First-principles data

| compound | space group | functional | n | birefringence δ |
|---|---|---|---|---|
| Bi2 S2 Te1 | P3m1 | r²SCAN, of the electrons alone, at long wavelengths | 3.580 | 1.200 |